Simulation summary

At the PBE0-D3(BJ) level, the gas-phase reaction SiH4 + H2S → SiH3(SH) + H2 shows a magnitude of the imaginary vibrational frequency at the first-order saddle point of 1272 1/cm, a length of the S-H bond being cleaved at the first-order saddle point of 1.686 Å, a length of the Si-H bond being cleaved at the first-order saddle point of 1.705 Å, a R(H-H) at the transition state, bond formation of 0.986 Å and a TS Si-S bond distance (bond being made) of 2.510 Å.
According to transition-state theory on optB88-vdW//r2SCAN+rVV10, RuO4 adsorbed on a full inhibitor layer of benzenethiol (bound by PhSH → C6H5* + S* + ½ H2; 1.9 per nm²) on clean Ru(0001) (surface cell area 1.57 nm²) (remark: not checked against measurements; the inhibitors move aside, over an unknown barrier; with estimated vibrations) has a molecular desorption activation energy from the local Arrhenius slope at 250 °C of 2.95 eV, a 150 °C rate constant for desorption as the intact molecule, as log10(k/s⁻¹) of -17.5, a 250 °C rate constant for desorption as the intact molecule, as log10(k/s⁻¹) of -10.7 and a 350 °C rate constant for desorption as the intact molecule, as log10(k/s⁻¹) of -6.2.
According to r2SCAN meta-GGA, a carbon dopant on an aluminum site (CAl) in monoclinic Al7BN8 (Cm, #8) (alloy with ordered site occupancy, 4b crystallographic site with 4 adjacent nitrogen atoms, 1.90 Å away on average) has a d_min(C–N), q = +1 of 1.35 Å, a carbon displacement from the lattice site in the +1 charge state of 0.36 Å, a d_min(C–N), q = -1 of 1.52 Å and a carbon displacement from the lattice site in the -1 charge state of 0.92 Å.
According to HSE06 on r2SCAN geometries, an O atom (bonded to 2 In, 1 Ga and 1 Zn; 3.41 Å from the defect) at interstitial H (charge +1; as a hydroxyl; nearest metals In at 2.4 Å, In at 2.6 Å, Zn at 2.8 Å, Zn at 2.8 Å and Ga at 2.8 Å) in non-crystalline InGaZnO4 formed by cooling at 270 kelvin per picosecond (remark: such values missed their lab check; a learned potential made the glass) has a NQCC C_Q for ¹⁷O of 3.21 MHz.
According to ωB97M-V//PBE0-D3(BJ), gaseous Ni(guan)2 (guan: N,N'-diisopropyl-2-dimethylamidoguanidinato) (remark: a ground state's spin is unsure) has a relative energy of the triplet state (singlet = 0) of 15.2 kJ mol⁻¹.
At the RPBE//r2SCAN+rVV10 level, the etch step *GaF + HF(g) → *GaF-F + H (on 1 N) (HF splitting its H-F bond) on GaN(0001), with three F for every four top Ga atoms (at a site where one N atom starts bonded to Ga at 1.95, Ga at 1.95, Ga at 1.95, Ga at 1.97 Å, 1.05 nm² cell) (remark: not checked against measurements; a higher saddle may lie on the way; a lower path may exist; the polar slab has an unscreened field; the saddle covers only a later part of the step) shows a reaction barrier with respect to the adsorbed reactant of 1.40 eV and an energy of the TS referenced to the separated reactants of 0.96 eV.
According to r2SCAN on PBEsol geometries, randomly placed Al atoms on Ti sites in Ti (P63/mmc) (12.0 per 100 lattice sites) has a density of states at the Fermi level of 0.83 states/(eV atom).
According to r2SCAN meta-GGA, AlN, layered hexagonal, buckling suppressed by constraint, Er dopant on 16.7% of cation sites (fully relaxed Al40Er8N48 supercell, one special quasi-random structure) (remark: not checked against measurements) has a ΔE vs. wurtzite (B4) of 240.1 meV per formula unit.
According to ωB97M-V//r2SCAN+rVV10, HF adsorbed on Ge(111), with one H on each top Ge atom (coverage 0.80 per nm², intact) (remark: not checked against measurements) has an adsorption energy (negative if bound) of -0.13 eV.
According to HSE06 on r2SCAN+rVV10 geometries, wurtzite Al0.75Sc0.25N with 12.5% Zn on the cation sublattice compensated by V_N on 4.17% of N sites (cell relaxed to zero stress, single Al30Sc12Zn6N46 SQS, all units switched together via the layered hexagonal phase) (remark: not checked against measurements) has a ferroelectric switching barrier of 82.9 meV per formula unit.
According to HSE06 (relaxed in HSE06), an O vacancy in amorphous Ga-Zn oxide (Ga:Zn = 2:1) (Fermi level at the conduction band minimum, against ½O2) (remark: a learned potential made the glass; not checked against measurements) has a standard deviation over samples of the formation energy at the most stable site, charge +2 of 0.30 eV and a standard deviation over samples of the formation energy at the most stable site, charge 0 of 0.16 eV.
According to rev-vdW-DF2, a cyclo[C(CH2CH3)(SiI2)CHCHCHCH] adsorbate on Ni-terminated Ni2Si(100) in the δ phase (setting with b < a < c) (remark: some starts fell apart, so it may be short-lived) has a q_Bader(ads) of -0.11 e, a change in work function due to adsorption of one adsorbate per 1.57 nm² of -0.37 eV and an ω_max of the adsorbate (harmonic) of 3102 1/cm.
According to r2SCAN meta-GGA, a scandium-on-aluminum antisite defect (ScAl) in L12 scandium trialuminide (Pm-3m, #221) (remark: not checked against measurements) has a relaxation volume of 11.7 Å^3, a lower bound over defect orientations of the formation energy change per unit tensile biaxial strain in the (001) plane of -112 meV/%, a largest (most positive or least negative) strain derivative of the formation energy among defect orientations, (001) biaxial tension of -102 meV/%, a lowest slope of formation energy vs. tensile strain among defect orientations, uniaxial stress along [100] of -51 meV/% and a highest slope of formation energy vs. tensile strain among defect orientations, uniaxial stress along [100] of -42 meV/%.
At the scalar-relativistic CCSD(T) level, the nickel–krypton neutral-atom pair in isolation (lowest electronic state found, relative to the separated-atom limit) (remark: not checked against measurements) shows a V(r = 0.35 Å) of 4489.1 eV, a V(r = 0.4 Å) of 3088.4 eV, a V(r = 0.45 Å) of 2215.6 eV, a V(r = 0.5 Å) of 1621.4 eV, a V(r = 0.6 Å) of 903.8 eV and a V(r = 0.7 Å) of 528.7 eV.
According to r2SCAN meta-GGA, an H atom (of a hydroxyl; nearest O at 0.975 and 2.03 Å; its O has In at 2.22 Å (which has 6 O), In at 2.26 Å (6 O), In at 2.60 Å (7 O)) at interstitial H (charge +1; as a hydroxyl; nearest metals In at 2.6 Å, In at 2.7 Å, In at 2.8 Å, Ga at 2.9 Å and In at 3.5 Å) in amorphous InGaO_x (In/Ga = 3/1) (remark: such values missed their lab check, which had only other elements; a learned potential made the glass) has a ²H QCC (C_Q) of 0.271 MHz and an electric-field-gradient (EFG) asymmetry η of 0.02.
At the r2SCAN + SOC level, orthorhombic lanthanum nickel carbide (LaNiC2) (Amm2, #38) (r2SCAN-relaxed structure, a < b < c) shows an a-axis ρ₀λ figure of merit in the constant-mean-free-path approximation of 12.0 ×10⁻¹⁶ Ω m², a ρλ along the b axis at constant λ of 18.2 ×10⁻¹⁶ Ω m², a ρ₀λ product along c (constant mean free path approximation) of 25.3 ×10⁻¹⁶ Ω m² and a ρλ (constant λ, from direction-averaged σ) of 16.9 ×10⁻¹⁶ Ω m².
According to r2SCAN meta-GGA, a Zn atom (bonded to 5 O; 3.73 Å from the defect) at an O vacancy (charge 0; the missing O was bonded to 1 Ga and 2 Zn; nearest metals Ga at 1.6 Å, Zn at 1.7 Å, Zn at 2.4 Å, Zn at 2.8 Å and Zn at 2.8 Å) in amorphous GaZnO_x (Ga/Zn = 1/5) (remark: such values missed their lab check; a learned potential made the glass) has a nuclear quadrupole coupling constant C_Q of ⁶⁷Zn of 19.0 MHz and an electric-field-gradient (EFG) asymmetry η of 0.61.
At the HSE06 hybrid DFT level, substitutional Pt on the Mo site in freestanding 2H-MoS2 monolayer (remark: a hybrid suits the metal reservoir poorly; a lower bound, as the guest's own compounds aren't counted; not checked against measurements) shows a formation energy of the neutral defect, Mo-rich, relative to face-centred cubic Pt of 5.09 eV and a formation energy of the neutral defect, S-rich, relative to face-centred cubic Pt of 2.17 eV.
At the ωB97M-V/SMD//B3LYP-D4 level, SiGe oxide etching by H2PO4⁻(aq) (cluster Ge(OH)3-OSiH3, Ge-O bond broken) (associative pathway, 3 additional explicit waters, etchant concentration 1 mol/L) (remark: this method missed its lab check; the change with temperature is unreliable) shows a Δ‡G at 80 °C (greatest increase from the reactants or any preceding local minimum) of 41.9 kJ mol⁻¹, a log10 k (Eyring, per bond, k in s⁻¹, 80 °C, 1 M etchant) of 6.7, a Δ‡G at 160 °C (greatest increase from the reactants or any preceding local minimum) of 58.6 kJ mol⁻¹ and a log10 k (Eyring, per bond, k in s⁻¹, 160 °C, 1 M etchant) of 5.9.
At the RPBE-D3//r2SCAN+rVV10 level, EtI adsorbed on dried amorphous SiO2, with strained, exposed Si and 1.4 free OH per nm² (coverage 0.69 per nm², intact) (remark: the same calculation in r2SCAN+rVV10 missed its lab check; one small patch, and a learned potential made the glass; the surface is metastable, as it has a lower form) shows an adsorption energy (negative if bound) of -0.62 eV.
According to ωB97X-D3(BJ), the gas-phase insertion TaBr5 + SiCl2 → Ta(SiBrCl2)Br4 has a Ta–Br interatomic distance for the bond that reacts in the first reactant of 2.46 Å, a MBO of the reacting Ta–Br bond in reactant 1 of 1.15 and a net charge on the Ta atom in reactant 1 by Hirshfeld partitioning of 0.48 e.
At the r2SCAN+rVV10 level, the etch step *HfF4 + HCl(g) → *HfF4-Cl + H (on 1 O) (HCl splitting its H-Cl bond) on fluorinated monoclinic HfO2(-111), with 18.3 F per nm² (at a site where one Hf atom starts bonded to O at 1.96, O at 1.98, O at 2.22, F at 2.01, F at 2.05, F at 2.14, F at 2.34 Å, 1.31 nm² cell) (remark: the surface is metastable, as it has a lower form) shows an atomic charge of the reacting Hf atom at the transition state from Bader analysis of 2.77 e, an atomic charge of the reacting O atom at the transition state from Bader analysis of -1.31 e, an atomic charge of the reacting Cl atom at the transition state from Bader analysis of -0.54 e and an atomic charge of the reacting H atom at the transition state from Bader analysis of 0.55 e.
At the scalar-relativistic MP2 level, the iron–osmium neutral-atom pair in isolation (energy: CM frame, scattering: classical, potential: repulsive part, state: lowest found) (remark: not checked against measurements; less sure, as one determinant describes the pair poorly; far from CCSD(T), as second order isn't enough) shows a MTCS at 100 eV of 3.93 Å².
At the r2SCAN+rVV10 level, an O atom (in HO2; bonded to O, and to 2 Zr of the surface) of reacted H2O2 (split into HO2 (on Zr) and H (on O)) on bare, unpassivated (-111) surface of the monoclinic polymorph of ZrO2 (adsorption density 0.75 nm⁻²) (remark: other products may be lower) shows an O–O bond length of 1.48 Å, a shortest O–Zr bond length to the surface of 2.22 Å, a longest O–Zr bond length to the surface of 2.60 Å and a height z (z = 0 at the top heavy atom of the adsorbate-free surface) of 0.3 Å.